[SG4] Zn3CdHg6S4Te6 (#6) (remark: doubtful: the cell and its end members may not have kept one structure): alloy formation enthalpy from the R3m parent compounds Cd2Hg3S2Te3 and Zn2Hg3S2Te3 = 10.34 meV/atom